First-principles data

We ran HSE on ZnNiPuO$_6$ (C2/c, no. 15) and found that its calculated band gap is 2.2 eV.